{"compound": "Ge(SO3)2", "space_group": "P21/c", "method": "r²SCAN + SOC", "valence spin splitting [meV]": 0.00, "valence spin splitting coefficient α [eV Å]": 0.00, "conduction spin splitting [meV]": 0.00, "conduction spin splitting coefficient α [eV Å]": 0.00}
{"compound": "SrLa2O4", "space_group": "Cmcm", "method": "r²SCAN + SOC", "valence spin splitting [meV]": 0.00, "valence spin splitting coefficient α [eV Å]": 0.00, "conduction spin splitting [meV]": 0.00, "conduction spin splitting coefficient α [eV Å]": 0.00}
{"compound": "K2TaVO6", "space_group": "P4mm", "method": "r²SCAN + SOC", "valence spin splitting [meV]": 0.00, "conduction spin splitting [meV]": 0.00}
{"compound": "ZnAu2(SO4)4", "space_group": "Fdd2", "method": "r²SCAN + SOC", "valence spin splitting [meV]": 0.00, "conduction spin splitting [meV]": 2}
{"compound": "Ba8Sb5I", "space_group": "I-4", "method": "r²SCAN + SOC", "valence spin splitting [meV]": 24, "conduction spin splitting [meV]": 0.00}
{"compound": "CsY(SeO3)2", "space_group": "Pa-3", "method": "r²SCAN + SOC", "valence spin splitting [meV]": 0.00, "valence spin splitting coefficient α [eV Å]": 0.00, "conduction split off energy [eV]": 0.091, "conduction spin splitting [meV]": 0.00, "conduction spin splitting coefficient α [eV Å]": 0.00}
{"compound": "KTlZnBr4", "space_group": "P21/m", "method": "r²SCAN + SOC", "valence spin splitting [meV]": 0.00, "valence spin splitting coefficient α [eV Å]": 0.00, "conduction spin splitting [meV]": 0.00, "conduction spin splitting coefficient α [eV Å]": 0.00}
{"compound": "Sr2AgBiS4", "space_group": "P2/m", "method": "r²SCAN + SOC", "valence spin splitting [meV]": 0.00, "valence spin splitting coefficient α [eV Å]": 0.00, "conduction spin splitting [meV]": 0.00, "conduction spin splitting coefficient α [eV Å]": 0.00}